{"compound": "LiCa3Si2N5", "space_group": "C2/c, monoclinic", "method": "DD-r²SCANH", "excess of the least direct gap over the band gap by DD-r2SCANH [eV]": 0.01}
{"compound": "Al2CS", "space_group": "I-42d, tetragonal", "method": "DD-r²SCANH", "excess of the least direct gap over the band gap by DD-r2SCANH [eV]": 0.00}
{"compound": "AgZnGaTe3", "space_group": "I-42d, tetragonal", "method": "DD-r²SCANH with spin-orbit coupling", "excess of the least direct gap over the band gap by DD-r2SCANH [eV]": 0.00}
{"compound": "ordered Mg0.2Cd0.8O", "space_group": "P3m1, trigonal", "method": "DD-r²SCANH with spin-orbit coupling", "excess of the least direct gap over the band gap by DD-r2SCANH [eV]": 0.00}